Simulation summary

* CoNi₇ [Fm3̄m]: MS0 (remark: doubtful: it includes the strain energy of another functional's geometry) energy of mixing from Ni and Co in the Fm-3m structure -60.58 meV/atom
* L10 CoNi [P4/mmm]: RPA@PBEsol (remark: doubtful: it includes the strain energy of another functional's geometry) energy of mixing from Ni and Co in the Fm-3m structure -19.98 meV/atom